First-principles data

An O atom (bonded to 2 Ga and 1 Zn; 2.94 Å from the defect) at an O vacancy holding one H (charge +1; as H on metal; the missing O was bonded to 1 In and 3 Ga; nearest metals Ga at 2.0 Å, Ga at 2.3 Å, Ga at 2.4 Å, In at 2.5 Å and Ga at 3.7 Å) in amorphous form of InGaZnO4 was studied in LAK on r²SCAN geometries (remark: such values missed their lab check; a learned potential made the glass), where its quadrupole coupling C_Q of ¹⁷O equals 4.92 MHz.